1. one Na atom on free-standing pristine monolayer 1H-TaS2, where it lands, in a periodic sheet of 48 atoms: rev-vdW-DF2 work function of the atom-bearing side 4.93 eV
2. Mo-covered tetragonal MoSi2(112) surface with Si termination (atomic Mo adlayer), simulation cell of 1.24 nm² in the surface plane: rev-vdW-DF2 (remark: at best metastable in rev-vdW-DF2; lies above a mixture of thinner and denser layers in rev-vdW-DF2; may be far too high, as forms that rebuild the surface were set aside) Φ(θ = 11.3 nm⁻²) 4.07 eV, q_Bader per adsorbate (average, 11.3 nm⁻²) 0.07 e
3. RuSi [Pm-3m], free-standing 1.09 nm thick (111) film, 13 atomic layers, both faces Si-terminated: PBEsol on rescaled r²SCAN geometries (remark: this method missed its lab check on elements' work functions) WF 5.13 eV
4. Cu [Fm-3m], free-standing 0.62 nm thick (111) film, 3 atomic layers, with 9 O atoms/nm² adsorbed in an ordered layer on the top face: RPBE on rescaled r²SCAN geometries (remark: this method missed its lab check on elements' work functions) mean work function φ (upper and lower surfaces) 5.60 eV
5. bare (0001) face of ruthenium, full inhibitor layer of isopropanol (bound by iPrOH → C3H7O* + ½ H2), 1.57 nm² surface unit cell, packing density 3.8 molecules/nm²: r²SCAN+rVV10 surface work function 3.11 eV
6. NiAl [Pm-3m], free-standing 0.61 nm thick (110) film, 3 atomic layers, with 8.6 F atoms/nm² adsorbed in an ordered layer on the top face: r²SCAN (remark: this method missed its lab check on elements' work functions) mean work function φ (upper and lower surfaces) 4.98 eV
7. single Na atom on suspended graphene with a one-ring pore (six C atoms removed) and O substituted at its 6 rim sites, adsorption configuration, supercell of 66 atoms excluding the adatom: r²SCAN+rVV10 work function of the atom-bearing side 3.06 eV
8. initially bare NiSi(010), in the setting Pnma, whose b is the shortest axis, after adsorbing 28.3 H per nm², 1.13 nm² cell: RPBE//r²SCAN+rVV10 (remark: a rebuilt layer, which a real surface needn't reach; the starting surface has a lower form) work function (WF) 4.42 eV, work function shift with respect to the unmodified surface -0.13 eV
9. bare Al(100) following oxygen adsorption, 3.1 × 10¹⁴ cm⁻² O added, lateral cell area of 1.27 nm²: r²SCAN+rVV10 (remark: a rebuilt layer, which a real surface needn't reach; this method missed its lab check on level shifts) work function (WF) 4.25 eV, work function shift with respect to the unmodified surface -0.17 eV
10. IrAl [Pm-3m, no. 221], freestanding 3.14 nm thick membrane with (100) surface orientation, made, 21-atomic-layer slab with two Al-terminated surfaces: RPBE on rescaled r²SCAN geometries (remark: this method missed its lab check on elements' work functions) WF 4.14 eV
11. cobalt adlayer on CoSi2(110) with mixed Co/Si termination, simulation cell of 1.21 nm² in the surface plane: rev-vdW-DF2 (remark: lies above a mixture of thinner and denser layers in rev-vdW-DF2) Φ(θ = 7.4 nm⁻²) 4.59 eV, q_Bader per adsorbate (average, 7.4 nm⁻²) -0.30 e, Φ(θ = 12.4 nm⁻²) 4.64 eV, q_Bader per adsorbate (average, 12.4 nm⁻²) -0.21 e
12. pseudomorphic Mo on Au(100), 3 monolayers: r²SCAN+rVV10 workfunction 4.22 eV, nearest-neighbor distance from the first layer to substrate Au 2.86 angstrom, q_Bader per atom (first layer) 0.41 e, top-layer spin magnetic moment per atom (Hirshfeld, absolute value) 0.00 Bohr magnetons, top-layer d-band center, εd − EF -0.02 eV